Task: estimate the PET-MAD-S 1.6 (machine-learned potential) result for GeSi2O6 [C222, #21] (+1% uniaxial strain along [001]).
Answer: volume per atom 15 Å3/atom